| Compound | Case | Functional | Remark | Stretched Ru-C bond length in the TS geometry (bond breaking) [angstrom] | ν_imag of the transition state (magnitude, slab frozen) [cm⁻¹] | net Bader charge on the adsorbate in the activated complex [e] | ZPE difference between transition state and initial state [eV] |
|---|---|---|---|---|---|---|---|
| reaction Ru(Me-amd)2(CO)2* → Ru(Me-amd)2(CO)* + CO* on Ru(0001) precovered with 4.4 C2H5 per nm² | 1.59 nm² cell, Me-amd: N,N'-dimethylacetamidinate | rev-vdW-DF2 | the barrier may be too high, as the path starts above the reactants' lowest state; the layer rearranges into a higher form than its reference, and a lower one may exist; the search may have missed a lower arrangement of the layer | 2.51 | 59 | -0.65 | -0.01 |